Calculated properties

According to rev-vdW-DF2, IrH(PF3)* dissociation into IrH* and PF3* on Ir(111) (remark: an earlier saddle may be higher) has a length of the breaking Ir-P bond in the transition state of 4.18 angstrom, a transition-state imaginary-mode wavenumber with immobile slab atoms, sign dropped of 28 cm^-1, a net Bader charge on the adsorbate in the activated complex of -0.05 e and a zero-point energy correction to the forward activation energy of -0.04 eV.